Computed values

B2GP-PLYP-D3(BJ)//ωB97X-D3(BJ) gives gaseous Ni(MeCp)2 (name: bis(methylcyclopentadienyl)nickel) (remark: not checked against measurements) an adiabatic electron affinity E$_{ea}$ of 1.15 eV.
r2SCAN+rVV10 predicts that the reaction O-H* + Ru(EtCp)2 → O-Ru(EtCp)* + EtCpH (Ru(EtCp)2 = bis(ethylcyclopentadienyl)ruthenium) at a full inhibitor layer of trimethoxy(propyl)silane (bound by Si(nPr)(OMe)3 + H* → SiC5H13O2* + CH4O; 2.5 per nm²), less one molecule per cell, on amorphous HfO2 with 6.7 OH per nm² (1.19 nm² cell) (remark: a surface atom is drawn up, over an unknown barrier; an unconfirmed saddle; one patch of a glass that a learned potential made) has a q$_{Bader}$ of the reacting O atom at the transition state of -1.19 e, a q$_{Bader}$ of the reacting H atom at the transition state of 0.35 e, a q$_{Bader}$ of the reacting Ru atom at the transition state of 0.85 e and a q$_{Bader}$ of the reacting C atom at the transition state of -0.17 e.